Q: What does r2SCAN give for substitutional Sn on the Ga site near the a-SiO$_2$/a-InGaZnO$_4$ interface, model 2 (6.3 angstroms inside the InGaZnO$_4$ (amorphous) from interface 1) (remark: one site in one model; shallow levels aren't counted)?
A: The stable charge state q for any E$_F$ in the a-InGaZnO$_4$ gap is 1 e.